compound, case, theory, remark, energy measured from the phase-separated perovskites 0.875 BaTiO3 + 0.125 LaAlO3 [meV per formula unit]
perovskite BaTiO3 with 1 La for Ba and 1 Al for Ti in 8 formula units, "one quasi-random cell, stress-free", HSE06 on r2SCAN+rVV10 geometries, not checked against measurements, 92.5